First-principles data

Calculations on AgLaCaSeS2 in Imm2 with r²SCAN yield a density of 4.76 g/cm³, an energy above competing phases of 76 meV/atom and a cohesive energy of 4.69 eV/atom.
When Be2GeO4 (R-3) is measured, the density is 3.868 g/cm³. Calculations on Be2GeO4 in Pnma with r²SCAN yield a density of 3.92 g/cm³ and a cohesive energy of 5.64 eV/atom.